Calculated properties

YCuW2O8 (P2/c), Ni substituting for Cu, 1 in 4; DFT-r2SCAN; lattice parameter a: 4.989 Å; unit-cell edge length b: 5.876 Å; unit-cell parameter c: 10.89 Å; average of the 4 shortest interatomic distances from the doping site: 2.083 Å; relative change in mean atomic volume: -0.419 %
tetradymite-type Bi2Te2Se (R-3m), Ge substituting for Te, 1 in 14; r2SCAN+D3(BJ); lattice parameter a: 4.294 Å; unit-cell parameter c: 30.44 Å; average of the 3 shortest interatomic distances from the doping site: 2.823 Å; relative change in mean atomic volume: -2.207 %